r2SCAN+rVV10 gives RbPb12MoS14 [R-3] (remark: the magnetic order is undecided) a largest atomic magnetic moment of 2.06 μ_B, a spontaneous magnetization of 0.05 T and a min(E_non-FM) − EFM of 1 meV per magnetic atom.
r²SCAN predicts that rhombohedral IrNaO₃ [R3̄] has an E_form of -1.18 eV per atom.
r²SCAN gives the (0001) surface of trigonal BC₂NbOTi₂ [P3̄m1] a vacuum work function of 5.79 eV.
DD-r2SCANH with spin-orbit coupling gives triclinic In₂La₃O₁₂Sr₂Ta [P1̄] a DD-r2SCANH minimum direct gap minus fundamental gap of 0.07 eV.
r²SCAN gives the (110) surface of cubic Zn₅Zr [F4̄3m] (remark: perhaps lowered by a distortion) an E_surf of 0.74 J/m2.
r²SCAN gives pyrochlore Hg₂O₇Ta₂ (gap: HSE06, wavelength: 589, thickness: 500) a computed Kane energy at the minimum direct band gap of 2.54 eV.
r²SCAN gives the (110) surface of tetragonal Ni₃Si [I4̄] (remark: on (110), O next to Si, H to Ni) a dissociative adsorption barrier of gas-phase H₂O (r2SCAN) of 0.40 eV, a H₂O dissociation barrier relative to the adsorbed molecule at the r2SCAN level of 1.00 eV, a H₂O dissociation TS energy (r2SCAN) of 0.4 eV and an EFS(H₂O dissociation, adjacent fragments, r²SCAN) of -0.73 eV.
r²SCAN predicts that tetragonal As₅Sn₄Sr [I4/m] has a bulk modulus of 56 GPa.
HSE06 gives monoclinic B₃SSe₂ [C2/m] a magnetic moment per atom of 0.00 μB per atom.
r²SCAN gives Cu3Sc2GaO6 [P63/mcm] a volumetric mass density of 5.10 g/cm3 and a cohesive energy of 5.51 eV per atom.
r2SCAN+rVV10 predicts that RbNaCa2I6 [C2/m] has a shear modulus μ of 6 GPa and a Young's modulus of 16 GPa.
r²SCAN predicts that Ga(OH)2F [P21/c] has an effective mass of electrons of 0.44 mₑ.
r2SCAN+rVV10 predicts that rhombohedral As₂Ge₁₇Sn [R3m] has a shear modulus μ of 44 GPa and a Young's modulus of 107 GPa.
HSE06 gives orthorhombic PbRb₂Te₂ [Ibam] a computed Eg (direct) of 2.03 eV and a computed electronic band gap Eg with SOC included of 1.66 eV.
r²SCAN predicts that tetragonal AlCu₈Lu₇Pt₁₆ [P4/mmm] has a bulk modulus of 175 GPa.
r²SCAN gives cubic InNi₄Yb [F4̄3m] (remark: the magnetic order is undecided) a largest atomic magnetic moment of 0.21 μ_B, a spontaneous magnetization of 0.11 T, an absolute DOS spin polarization at EF of 40 % and a min(E_non-FM) − EFM of 2 meV per magnetic atom.